barium rhodium silicide BaRh<sub>2</sub>Si (R-3m); hybrid DFT (HSE06); lowest optical phonon frequency at Γ (imaginary shown as negative) 54.92 1/cm